Q: What does r2SCAN, initial state alone give for Cd3ZnS4 in P-43m (element: Zn)?
A: The average Zn 2p3/2 binding energy in the initial-state approximation is 1019.58 eV and the span of 2p3/2 core-level energies over all zinc sites without final-state effects is 0.00 eV.